Simulation summary

trigonal Co$_2$AuCu$_2$In (P3m1)
functional: PBEsol
density: 11.53 g/cm³
mean distance to the nearest neighbour: 2.547 Å
lattice constant a: 4.206 Å
lattice constant c: 5.235 Å
mean distance from the Au site to its 14 nearest neighbours: 2.766 Å

Al2SbP (I-42d), at 2 GPa
functional: DD-PBE0
onset of strong absorption (10 per μm): 2.850 eV
reflectance at 589 nm: 29.23 %
refractive index at 589 nm: 3.349
extinction coefficient at 589 nm: 0.127
refractive index at 193 nm: 1.348
extinction coefficient at 193 nm: 2.670

cubic Kr (krypton) (Fm$\bar{3}$m), at 2 GPa
functional: GLLB-SC
remark: doubtful
hole mass (harmonic mean over directions): 1.617 m_e

PbCO3 (Pmmn), at 8 GPa
functional: LDA
electron effective mass: 1.23 electron masses

zinc blende beryllium selenide
functional: DD-PBE0
calculated band gap: 3.62 eV
measured: band gap 4.3 eV (adamantine, 300 K)

tetragonal CdPb$_4$Se$_5$ (I4/mmm), +2% biaxial strain in the (110) plane
functional: GFN1-xTB (tight binding)
volume: 26.9 Å³ per atom

rhombohedral InB$_6$As$_3$Sb$_4$ (R3m)
functional: r2SCAN
density of states within about 0.4 eV of the Fermi level: 0.147 states/eV per atom

cubic Cs$_3$SO$_4$H (P$\bar{4}$3m), +1% uniaxial strain along [111]
functional: PBEsol
volume: 23.2 Å³ per atom